TASK on r2SCAN geometries gives ZnO (P63mc) with Nb on 6.25% of the Zn sites (2.6×10²¹ cm⁻³) (periodic array of neutral dopants, at the undoped r2SCAN lattice, no spin-orbit coupling) (remark: not checked against measurements) an impurity scattering potential for electrons (rms matrix element times cell volume) at q = 0.60 Å⁻¹ and 1.05 eV from the conduction band edge of 17 eV Å³.
rev-vdW-DF2//r2SCAN+rVV10 predicts that the etch step Cl2(g) → 2 Cl (each on 1 Ir) (Cl2 breaking its Cl-Cl bond) on (110)-oriented IrO2 with a clean surface (A = 1.20 nm² per surface cell) (remark: not checked against measurements; its electronic state is in doubt; the saddle may be that of another motion) has a transition-state energy relative to the final state, ETS − EFS of 2.38 eV.
ωB97M-V//r2SCAN+rVV10 predicts that the reaction O-H* + HfCl4 → O-HfCl3* + HCl on hydroxylated monoclinic HfO2(-111), with 2.3 terminal OH and 2.3 bridging OH per nm² (1.31 nm² cell) (remark: r2SCAN+rVV10 missed its lab check on barriers; the saddle may be that of another motion) has an activation barrier relative to the adsorbed state of 0.60 eV, an energy of the transition state with respect to the separated reactants of -2.60 eV and a largest barrier from a minimum on the path itself of 0.65 eV.
r2SCAN+rVV10 predicts that the tetragonal (P42/nmc) phase of ZrO2 doped with Al on 6.25% of cation sites, with 1.56% of the O sites vacant for charge compensation (in-plane lattice fixed to the polar phase's (001) plane at +1% biaxial strain, most stable orientation of this phase, one Zr30Al2O63 special quasirandom structure) (remark: the tetragonal cell is distorted, and is tetragonal only on average) has a Bader charge of Al (average) of 2.59 e, a Bader charge of Zr (average) of 2.69 e and a Bader charge of O (average) of -1.36 e.
HSE06 on r2SCAN geometries gives 3C-SiC:Bi (F-43m, [Bi] = 3.0×10²¹ cm⁻³, 6.25% of Si sites) (periodic neutral impurities, r2SCAN lattice of the undoped host, spin-orbit coupling neglected) (remark: not checked against measurements) a doping-induced valence band edge shift (aligned at the host cores) of -0.112 eV, an unfolded spectral weight of the valence band maximum of 91 %, an atom-projected weight of Bi at the valence band edge EV of 3.7 %, a CBM shift upon doping, with host-core alignment of -0.153 eV, an unfolded spectral weight of the conduction band minimum of 94 % and a CBM weight on Bi of 9.2 %.
rev-vdW-DF2//r2SCAN+rVV10 predicts that an inhibitor layer of (dimethylamino)trimethylsilane (bound by SiMe3(NMe2) + H* → SiC3H9* + C2H7N) on a-TiO2 with a surface OH coverage of 4.1 per nm² (slab cell with a surface area of 1.46 nm²) (remark: r2SCAN+rVV10 missed its lab check on layers' densities and losses; one patch of a glass that a learned potential made) has a mean reaction energy of the molecules added between 0 and 0.7 per nm² of -1.14 eV, a mean reaction energy of the molecules added between 0.7 and 1.4 per nm² of -0.87 eV, a mean reaction energy of the molecules added between 1.4 and 2 per nm² of -1.00 eV, a mean reaction energy of the molecules added between 2 and 2.7 per nm² of -0.81 eV and a mean reaction energy of the molecules added between 2.7 and 3.4 per nm² of -0.92 eV.
rev-vdW-DF2 gives Al–I bond cleavage in Al(CH3CH(CH2)CH3)I* to give Al(CH3CH(CH2)CH3)* + I* on Al-terminated γ-TiAl(110) (remark: this method missed its lab check) an ETS − EIS, with the adsorbed reactant as initial state of 0.04 eV.
DD-RSH-CAM predicts that W on Cd's site in wurtzite CdSe (space group P63mc) (remark: a further charge may be stable) has a maximum stable charge state, q_max of 2 e and a minimum stable charge state of 0.00 e.